Computed values

| Compound | Symmetry | System | Method | Principal component of A(¹⁷O) with the smallest absolute value [MHz] | Intermediate-magnitude principal value of the ¹⁷O hyperfine tensor [MHz] | Principal component of A(¹⁷O) with the largest absolute value [MHz] | Core-polarisation term of the isotropic ¹⁷O HFCC [MHz] |
|---|---|---|---|---|---|---|---|
| monoclinic HfO2 | P21/c | Pd on Hf's site, charge -1, spin 1/2, about C1 symmetry, nucleus: O with 3 Hf at 2.07 to 2.18 Å and 1 Pd at 2.24 Å, 2.24 Å from the atom with the most spin | HSE06 hybrid DFT | -56.2 | -56.3 | -105 | 12.7 |
| alpha-Al2O3 | R-3c | Hf on Al's site next to La on Al's site, charge +2, spin 1/2, about C1 symmetry, nucleus: O with 3 Al at 1.87 to 1.94 Å, 1 O at 2.08 Å and 1 La at 2.21 Å, 2.08 Å from the atom with the most spin | HSE06 hybrid DFT | -13.6 | -14.1 | -203 | 52.7 |